DFT results

crystal  symmetry  case  theory  remark  result  measured
KRbAgAlF6  F-43m, #216  -  PBEsol  -  static dielectric constant 11.0  -
GaAlNP  P3m1, #156  P-site Te (Te_P) (next to 1 Al and 3 Ga), biaxially strained by -1% in the ordered crystal's own (0001) plane, 1 out of 8  SevenNet-0 (machine-learned potential)  -  energy of substitution 0.99 eV  -
BaSr2Hf3O9  P4/mmm, #123  neutral Sr vacancy (V_Sr), supercell size: 30 atoms  PBEsol  doubtful: the moment doesn't fit the electron count, so bands are partly filled on this k-mesh  calculated largest energy gap near the Fermi level 3.711 eV; calculated occupied-unoccupied gap 0.000 eV  -
InAlSb2  R3m, #160  neutral Al antisite on the In site (Al_In), supercell size: 28 atoms  PBE0@PBE  -  calculated largest energy gap near the Fermi level 1.967 eV; calculated occupied-unoccupied gap 1.967 eV  -
InGa7Se7S  P3m1, #156  neutral Se vacancy (V_Se) (site 1 of 7), supercell size: 48 atoms  HSE06@PBE  -  calculated largest energy gap near the Fermi level 0.913 eV; calculated occupied-unoccupied gap 0.913 eV  -
Ti2PtZn (110)  P4mm, #99  4.6 Å thick layer  MACE-MPA-0 (machine-learned potential)  -  specific surface energy 1.33 J m⁻²  -
LiCuClBr (11-20)  P3m1, #156  5.8 Å thick layer  r²SCAN  -  electron affinity 2.63 eV  -
NiAl2In  P2/m, #10  -  PBE  -  density 5.566 g/cm3; average distance from each atom to its closest neighbor 2.631 Å; lattice parameter a 5.269 Å; lattice parameter b 3.073 Å; lattice parameter c 8.566 Å; lattice parameter β (conventional cell) 101.9 deg  -
Mn2Au5 (100)  C2/m, #12  4.5 Å thick layer  PBEsol  -  specific surface energy 1.49 J m⁻²  -
NaCl-type strontium oxide (110)  -  3.6 Å thick layer  PBEsol  -  electron affinity 1.31 eV  SrO (Fm-3m): electron affinity 1 eV
rock-salt CsCl  Fm-3m  (110) surface, 12.5 Å film  WC  -  calculated lowest direct bandgap 4.634 eV  bulk CsCl (Pm-3m): band gap 8.2 eV
bismuth oxyselenide  I4/mmm, #139  -  PBEsol  -  calculated lowest direct bandgap 1.254 eV  -
Cs2NiF6  Fm-3m  -  PBEsol  -  volume 19.1 Å³ per atom  -
Li2AgIn2  R3m, #160  neutral Li antisite on the Ag site (Li_Ag), supercell size: 35 atoms  PBE+D3  -  density of states within about 0.4 eV of the Fermi energy 0.219 states/eV per atom  -
Rb3Bi  P63/mmc  (0001) surface, 5.8 Å film  WC  -  specific surface energy 0.24 J m⁻²  -
CrB-type vanadium monoboride (001)  Cmcm, #63  8.9 Å thick layer  PBE  -  WF 3.92 eV  -